Simulation summary

Co5Cr (Amm2)
functional: r2SCAN meta-GGA
average volume per atom: 10.9 Å³/atom

AlZnPd2La (I-4m2)
functional: r2SCAN meta-GGA
average volume per atom: 19.6 Å³/atom

Ag2MnGeS4 (I-42m)
functional: r2SCAN meta-GGA
average volume per atom: 22.1 Å³/atom

Ba6Y2PtRu3O18 (P3m1)
functional: r2SCAN meta-GGA
average volume per atom: 14.7 Å³/atom

RhSrSb2 (Cmcm)
functional: r2SCAN+rVV10
average volume per atom: 25.6 Å³/atom

TiZrSc (P-3m1)
functional: r2SCAN meta-GGA
average volume per atom: 21.8 Å³/atom

Ag4Mg3Sc (P4/mmm)
functional: r2SCAN meta-GGA
average volume per atom: 18.6 Å³/atom

Co4MnTi5 (P4/mmm)
functional: r2SCAN meta-GGA
average volume per atom: 13.2 Å³/atom